| Crystal | Case | Functional | Remark | ΔE<sub>B</sub>(In 1s, initial state) with respect to the pristine-film In average [eV] | Initial-state ΔBE(In 1s) vs. the same atom without the defect [eV] |
|---|---|---|---|---|---|
| a-InGaZnO<sub>4</sub> (cooling rate 270 K/ps) | In atom (bonded to 6 O; 3.18 Å from the defect) at interstitial H (charge +1; as a hydroxyl; nearest metals Zn at 2.4 Å, In at 2.6 Å, Ga at 2.6 Å, In at 2.8 Å and In at 2.9 Å) | r2SCAN | not checked against measurements; a learned potential made the glass; without the cell's charged background, about 0.2 eV higher per unit of positive charge; with the core hole its sign may differ | 0.05 | 0.32 |
| amorphous In-Ga mixed oxide with a molar In-to-Ga ratio of 1:2 | In atom (bonded to 6 O; 2.39 Å from the defect) at an O vacancy (charge +2; the missing O was bonded to 2 In and 1 Ga; nearest metals Ga at 2.1 Å, In at 2.4 Å, In at 2.7 Å, Ga at 3.0 Å and Ga at 3.4 Å) | r2SCAN | not checked against measurements; a learned potential made the glass; without the cell's charged background, about 0.2 eV higher per unit of positive charge; with the core hole its sign may differ | 0.63 | 0.34 |
| amorphous In-Zn mixed oxide with a molar In-to-Zn ratio of 5:1 | In atom (bonded to 5 O; 3.69 Å from the defect) at an O vacancy holding one H (charge +1; as H on metal; the missing O was bonded to 3 In and 1 Zn; nearest metals In at 2.0 Å, Zn at 2.5 Å, In at 2.6 Å, In at 2.8 Å and In at 3.0 Å) | r2SCAN | not checked against measurements; a learned potential made the glass; without the cell's charged background, about 0.2 eV higher per unit of positive charge; with the core hole its sign may differ | 0.20 | 0.18 |
| amorphous In-Zn mixed oxide with a molar In-to-Zn ratio of 1:2 | In atom (bonded to 5 O; to 6 O without the defect; 2.66 Å from the defect) at an O vacancy (charge +2; the missing O was bonded to 4 In; nearest metals In at 2.4 Å, In at 2.4 Å, In at 2.5 Å, In at 2.7 Å and Zn at 3.0 Å) | r2SCAN | not checked against measurements; a learned potential made the glass; the structure isn't a minimum in HSE06; without the cell's charged background, about 0.2 eV higher per unit of positive charge; with the core hole its sign may differ | -0.32 | -0.02 |
| amorphous In-Ga-Zn oxide (In:Ga:Zn = 10:1:1) | In atom (bonded to 5 O; 3.51 Å from the defect) at interstitial H (charge -1; as H on metal; nearest metals In at 2.0 Å, In at 2.0 Å, In at 2.5 Å, In at 3.0 Å and Zn at 3.1 Å) | r2SCAN | not checked against measurements; a learned potential made the glass; usually not the lowest form at this charge; without the cell's charged background, about 0.2 eV higher per unit of positive charge; with the core hole its sign may differ | -0.41 | -0.14 |
| amorphous In-Ga mixed oxide with a molar In-to-Ga ratio of 2:1 | In atom (bonded to 6 O; 3.63 Å from the defect) at interstitial H (charge -1; as H on metal; nearest metals In at 1.9 Å, In at 1.9 Å, In at 2.8 Å, In at 3.0 Å and In at 3.3 Å) | r2SCAN | not checked against measurements; a learned potential made the glass; usually not the lowest form at this charge; includes a lasting rearrangement of the glass; without the cell's charged background, about 0.2 eV higher per unit of positive charge; with the core hole its sign may differ | 0.51 | 0.01 |
| amorphous oxide with a metal composition of In:Ga:Zn = 4:2:3 | In atom (with a share of the trapped electrons; neighbours O at 2.09, 2.21, 2.23, 2.35 and 2.44 Å; nearest metal In at 2.84 Å; 2.16 Å from the defect) at an O vacancy (charge 0; the missing O was bonded to 2 In and 2 Zn; nearest metals In at 1.7 Å, In at 2.2 Å, Zn at 2.2 Å, Zn at 2.6 Å and In at 3.4 Å) | r2SCAN | not checked against measurements; a learned potential made the glass; with the core hole its sign may differ | 0.31 | 0.17 |
| amorphous oxide with a metal composition of In:Ga:Zn = 4:1:1 | In atom (bonded to 5 O; 3.44 Å from the defect) at an O vacancy holding one H (charge -1; as H on metal; the missing O was bonded to 4 In; nearest metals Ga at 1.7 Å, In at 1.7 Å, In at 1.8 Å, In at 3.2 Å and Zn at 3.6 Å) | r2SCAN | not checked against measurements; a learned potential made the glass; it may ionize in a larger cell; metals trap two of the electrons, and in HSE06 such forms are almost never as stable as charge +1; without the cell's charged background, about 0.2 eV higher per unit of positive charge; with the core hole its sign may differ | 0.13 | 0.14 |
| amorphous In-Zn mixed oxide with a molar In-to-Zn ratio of 1:1 | In atom (bonded to 6 O; 2.30 Å from the defect) at an O vacancy holding one H (charge +1; as H on metal; the missing O was bonded to 3 In and 1 Zn; nearest metals In at 2.0 Å, In at 2.3 Å, In at 2.5 Å, Zn at 2.6 Å and Zn at 2.6 Å) | r2SCAN | not checked against measurements; a learned potential made the glass; without the cell's charged background, about 0.2 eV higher per unit of positive charge; with the core hole its sign may differ | -0.13 | -0.27 |
| amorphous In-Ga oxide (In:Ga = 1:1) | In atom (bonded to 5 O and 1 H; to 6 O without the defect; 2.13 Å from the defect) at an O vacancy holding one H (charge +1; as H on metal; the missing O was bonded to 1 In and 2 Ga; nearest metals Ga at 1.8 Å, Ga at 2.2 Å, In at 2.5 Å, Ga at 2.8 Å and In at 3.6 Å) | r2SCAN | not checked against measurements; a learned potential made the glass; without the cell's charged background, about 0.2 eV higher per unit of positive charge; with the core hole its sign may differ | 0.40 | 0.08 |
| amorphous oxide with a metal composition of In:Ga:Zn = 2:2:1 | In atom (bonded to 5 O; to 6 O without the defect; 2.55 Å from the defect) at interstitial H (charge -1; as a hydroxyl; nearest metals Ga at 2.4 Å, In at 2.6 Å, In at 2.6 Å, In at 2.6 Å and In at 2.9 Å) | r2SCAN | not checked against measurements; a learned potential made the glass; it may ionize in a larger cell; metals trap two of the electrons, and in HSE06 such forms are almost never as stable as charge +1; without the cell's charged background, about 0.2 eV higher per unit of positive charge; with the core hole its sign may differ | -0.20 | -0.22 |
| amorphous oxide with a metal composition of In:Ga:Zn = 5:1:3 | In atom (neighbours O at 2.07, 2.10, 2.15, 2.15 and 2.23 Å; nearest metal Zn at 2.94 Å; 2.32 Å from the defect) at an O vacancy (charge +2; the missing O was bonded to 3 In and 1 Ga; nearest metals In at 2.3 Å, In at 2.3 Å, Ga at 2.5 Å, In at 2.6 Å and In at 3.4 Å) | r2SCAN | not checked against measurements; a learned potential made the glass; without the cell's charged background, about 0.2 eV higher per unit of positive charge; with the core hole its sign may differ | 0.32 | 0.39 |